Crystal & Symmetry & System & Method & Remark & Result \\
\hline
Li2BaGeO4 & I-42m & - & HSE06 & - & calculated max. energy gap near E$_{F}$ 5.688 eV; calculated HOMO-LUMO gap 5.688 eV \\
rhombohedral SrCaNiZn(11$\bar{2}$0) surface & R3m & 6.3 Å thick layer & HSE06 & doubtful: it includes the strain energy of another functional's geometry & γ$_{surf}$ 0.68 J/m2 \\
monoclinic Ca$_{2}$WSeO$_{8}$ & P2/c & - & PET-OMat-S (machine-learned potential) & - & θ$_{D}$ from the mean sound velocity 340.2 K \\
MoCo3 & I4/mmm & neutral Co-on-Mo antisite, 32-atom cell & PBEsol & - & DOS within ~0.4 eV of E$_{F}$ 1.208 states/eV per atom; spin polarisation near the Fermi level -18.81 %; total magnetic moment per cell 17.25 μ_B; largest atomic spin magnetic moment 1.500 μ_B \\
tetragonal TaIrCo$_{6}$ & P4/mmm & neutral Co monovacancy (next to 8 Co and 4 Ir), 32-atom host supercell, chemical potentials taken from the elemental phases & r2SCAN+rVV10 & doubtful: it includes the strain energy of another functional's geometry & formation energy 1.87 eV \\
orthorhombic Y$_{2}$LuAu$_{5}$ & Amm2 & - & PBEsol & - & transverse wave speed c$_{T}$ in a polycrystalline solid 1.640 km s⁻¹; θ$_{D}$ from the mean sound velocity 198.3 K \\
tetragonal Ba$_{2}$La$_{4}$Sb$_{3}$O$_{2}$ & I4/mmm & - & r2SCAN & - & cell volume per atom 30.7 Å³/atom \\
hexagonal La$_{2}$NiCuGe$_{2}$ & P$\bar{6}$m2 & - & LDA & - & DOS within ~0.2 eV of E$_{F}$ 0.566 states/eV per atom \\
K2MgGeS4 & C2 & Si substituting for Ge, 1 in 4 & DD-r2SCANH & - & calculated max. energy gap near E$_{F}$ 5.183 eV; calculated HOMO-LUMO gap 5.183 eV \\
tetragonal RuCo$_{2}$GeSi$_{2}$(110) surface & P4mm & 6.1 Å thick layer & HSE06 & doubtful & work function φ 4.67 eV \\
monoclinic In$_{3}$Al$_{3}$N$_{4}$As$_{2}$ & Cm & neutral N monovacancy (next to 3 Al), 36-atom host supercell, chemical potentials taken from the elemental phases & HSE06 & doubtful: it includes the strain energy of another functional's geometry & formation energy 0.10 eV \\
tetragonal MgTi$_{2}$Pt$_{2}$ & P4/mbm & neutral interstitial C, 30-atom supercell & r2SCAN+SOC & - & DOS within ~0.4 eV of E$_{F}$ 0.569 states/eV per atom \\